{"compound": "2H-PbI2", "space_group": "P-3m1", "system": "Bi substituting for Pb, under -0.75% of biaxial strain in the (0001) plane, 1 in 9", "method": "PBE+D3(BJ)", "theoretical largest energy gap near the Fermi level [eV]": 1.986, "theoretical occupied-unoccupied gap [eV]": 0.000, "measured": "undoped PbI2 (P-3m1): band gap = 2.55 eV"}
{"compound": "PbCaTe₂", "system": "slab cut parallel to the (112̄0) plane, about 9 Å thick ({110} on the underlying cubic axes)", "method": "HSE06@PBE", "valence band maximum below the vacuum level [eV]": 4.9}
{"compound": "PtZr₃S₄Te₄", "space_group": "Pm", "system": "neutral vacant sulfur site (site 3 of 4), 24-atom cell", "method": "r2SCAN+D3(BJ)", "near-Fermi-level density of states (DOS, window half-width ≈ 0.4 eV) [states/eV per atom]": 0.288}
{"compound": "monoclinic Cr₃Se₄", "space_group": "C2/m", "system": "(110)-oriented surface, 7.0 Å film", "method": "RPBE", "near-Fermi-level density of states (DOS, window half-width ≈ 0.2 eV) [states/eV per atom]": 0.385, "near-E_F spin polarization [%]": 100, "maximum site-projected spin moment [Bohr magnetons]": 3.480}
{"compound": "Ti₃ScN₄", "space_group": "Pm3̄m", "method": "DFT (PBE)", "density ρ [g/cc]": 5.070, "avg. NN distance r_NN [Å]": 2.155, "lattice parameter a [Å]": 4.311, "avg. distance from Sc to its 6 NNs [Å]": 2.155, "avg. distance from Ti to its 6 NNs [Å]": 2.155}
{"compound": "Ga₃Mg₃K₂", "space_group": "R3m", "system": "neutral magnesium-on-gallium antisite (next to 4 Ga and 4 K), 32-atom cell", "method": "DFT (PBEsol)", "near-Fermi-level density of states (DOS, window half-width ≈ 0.4 eV) [states/eV per atom]": 0.305}
{"compound": "ordered AlAs₀.₅P₀.₅", "space_group": "P4̄m2", "method": "r2SCAN meta-GGA", "volume per atom [Å^3/atom]": 22}
{"compound": "SnPb₂S₂Se", "space_group": "P3m1", "method": "PW91", "theoretical min. direct gap [eV]": 0.184}